First-principles data

Be2Zn3Se5 [R3m], (11-20) slab, 5.8-Å-thick slab by DFT-PBEsol -> VBM depth below vacuum 5.83 eV
ordered W0.5Mo0.5S1.5Se0.5, neutral selenium-site vacancy (V_Se) in a sheet, periodic cell with 36 atoms by HSE12 (remark: doubtful) -> VBM depth below vacuum 6.40 eV
VPt3S2Se6 [Pm], sheet, 2 layers by r2SCAN+D3(BJ) -> VBM depth below vacuum 5.43 eV
K4AgCl5 [I4], (100) slab, 19.1-Å-thick slab by DFT-PBEsol (remark: doubtful: this method may have relaxed the cell to another structure than the given one) -> VBM depth below vacuum 4.97 eV
Sn3S4Se2, neutral Se-on-Sn antisite (next to 5 S and 1 Se) in a sheet, 27-atom cell by PBEsol+D3(BJ) -> VBM depth below vacuum 6.23 eV
BaMgBiH [P4/nmm], (100) slab, 7.1-Å-thick slab by EV93 -> VBM depth below vacuum 3.01 eV
CsNa2Bi [P-3m1], (0001) surface, 11.4 Å film by DFT-PBEsol -> VBM depth below vacuum 1.63 eV
BaSrSi [Pnma], (100) surface, 16.8 Å film by SG4 -> VBM depth below vacuum 1.71 eV